We ran r2SCAN with independent particles and r2SCAN's gap on Li2GeO3 (lithium metagermanate) (Cmc2_1, No. 36) (using the r²SCAN-relaxed structure) and found that its high-frequency dielectric constant is 2.99.

When BaMnF4 (barium manganese fluoride) (Cmc2_1, No. 36) is calculated with LDA, the bulk elastic modulus is 63 GPa.